{"compound": "tetragonal CaFe4B4", "space_group": "P42/n", "method": "r2SCAN", "principal component of the electric field gradient at the boron site [×10²¹ V/m²]": 1.31, "boron electric field gradient (EFG) asymmetry parameter": 0.25, "magnitude of the B quadrupole coupling constant [MHz]": 1.29, "frequency of the uppermost B NQR line [MHz]": 0.652}
{"compound": "monoclinic PtAuSb4", "space_group": "P21/c", "method": "r2SCAN", "interband ε2 averaged over 800–2500 nm": 22}
{"compound": "LaScSn", "space_group": "I4/mmm", "method": "r2SCAN", "volume dependence of the magnetic moment, ∂ln m/∂ln V": -0.06, "bulk modulus [GPa]": 59.0}
{"compound": "monoclinic NiPt", "space_group": "C2/m", "method": "r2SCAN", "electronic density of states N(EF) with SO coupling [per eV per atom]": 1.01, "cohesive energy with SOC [eV/atom]": 4.95}
{"compound": "orthorhombic CsRhF5", "space_group": "Imma", "method": "r2SCAN", "splitting between the top valence band and the next same-spin band [eV]": 0.06}
{"compound": "Li2Sr2UTe5", "space_group": "C2/m", "method": "r2SCAN+rVV10", "magnetization M [μ_B/atom]": 0.0}
{"compound": "monoclinic RbCuCoBr5", "space_group": "C2/c", "method": "r2SCAN+U+rVV10", "magnetization M [μ_B/atom]": 0.0}
{"compound": "PuBr3-type dysprosium(III) chloride", "method": "r2SCAN+rVV10", "Dy 5d electron count per atom (filled states)": 1.7, "Cl 3p electron count per atom (filled states)": 5.4, "occupied Cl 3p band center relative to the valence band maximum [eV]": -1.89}
{"compound": "tetragonal LaPuO2I2", "space_group": "P4mm", "method": "r2SCAN+rVV10", "c-axis hole effective mass [mₑ]": 35}
{"compound": "Ba2NiTe3O12", "space_group": "R-3m", "method": "r2SCAN+U", "Ni-site μ_spin magnitude (incl. SOC) [μ_B]": 1.70}
{"compound": "monoclinic Ca2AlSi", "space_group": "P21/m", "method": "r2SCAN", "calculated bandgap [eV]": 0.0}
{"compound": "monoclinic Na3BiSc2Te6", "space_group": "C2/m", "method": "r2SCAN+rVV10", "mean atomic volume [Å³/atom]": 30}
{"compound": "BaFe2Se4", "space_group": "I4/m", "method": "r2SCAN", "avg. Bader charge (Ba) [e]": 1.56, "avg. Bader charge (Fe) [e]": 0.93, "avg. Bader charge (Se) [e]": -0.85}
{"compound": "monoclinic AgZrBr6", "space_group": "C2/m", "method": "r2SCAN+rVV10 shifted to the HSE06 gap", "calculated optical absorption onset relative to Eg [eV]": 0.08, "photon energy at which the direct absorption coefficient reaches 10 μm⁻¹ [eV]": 1.04, "589 nm absorption coefficient due to k-conserving transitions [per μm]": 3.7, "photovoltaic efficiency limit of a 0.5 μm film from direct optical transitions [%]": 27.8}
{"compound": "rhombohedral Sc4CoPd2", "space_group": "R-3m", "method": "r2SCAN", "mean atomic volume [Å³/atom]": 19}
{"compound": "MgPt2Si2", "space_group": "C2/m", "method": "r2SCAN", "unscreened Drude plasma frequency ħω_p [eV]": 4.58, "minimum principal-axis bare plasma energy ħω_p,min [eV]": 3.95, "position of the lowest plasmon resonance [eV]": 17.67, "total solar absorptance of an opaque surface [%]": 49, "visible light transmission (VLT) through a 10 nm film [%]": 29, "hyperbolic bandwidth [eV]": 0.00}
{"compound": "rhombohedral Ba6Rh2S", "space_group": "R-3", "method": "r2SCAN", "Ba 5p electron count per atom (filled states)": 6.0, "normalized first moment of the occupied Ba 5p projected density of states about EF [eV]": -14.15, "Rh 4d electron count per atom (filled states)": 9.1, "normalized first moment of the occupied Rh 4d projected density of states about EF [eV]": -1.70, "S 3p electron count per atom (filled states)": 5.5, "normalized first moment of the occupied S 3p projected density of states about EF [eV]": -3.48}
{"compound": "Sc4IrZn", "space_group": "F-43m", "method": "r2SCAN", "average atomic basin volume of scandium from Bader analysis [Å3]": 14.5, "average atomic basin volume of iridium from Bader analysis [Å3]": 34.7, "average atomic basin volume of zinc from Bader analysis [Å3]": 27.5}
{"compound": "monoclinic IrPt5Zn6", "space_group": "P2/m", "method": "r2SCAN", "absorptive part of the interband relative permittivity at 3 eV": 11, "absorptive part of the interband relative permittivity at 5 eV": 6.3}
{"compound": "Sc2Os5B4", "space_group": "Pbam", "method": "r2SCAN", "unscreened plasma frequency [eV]": 1.61, "r.m.s. Fermi speed [×10⁵ m/s]": 2.75, "resistivity–mean free path product (ρλ) [×10⁻¹⁶ Ω m²]": 54.6, "ħω_p,min [eV]": 1.16, "max. plasma freq. [eV]": 1.91, "ρλ along the most favorable axis [×10⁻¹⁶ Ω m²]": 39.5}
{"compound": "Sr2Rh4Sn3Ge", "space_group": "P-4m2", "method": "r2SCAN", "hyperbolic bandwidth [eV]": 0.00, "interband ε2 averaged over 800–2500 nm": 42}
{"compound": "orthorhombic Zr2Cu5Al", "space_group": "Pbam", "method": "r2SCAN", "hyperbolic bandwidth [eV]": 0.00, "interband ε2 averaged over 800–2500 nm": 35}
{"compound": "rhombohedral MgPd3Al3", "space_group": "R-3m", "method": "r2SCAN", "formation energy [eV/atom]": -0.7}
{"compound": "monoclinic Mg5Zn2", "space_group": "C2/c", "method": "r2SCAN", "reflectivity (450 nm) [%]": 84, "reflectivity (550 nm) [%]": 84, "reflectivity (633 nm) [%]": 83, "reflectivity (650 nm) [%]": 83}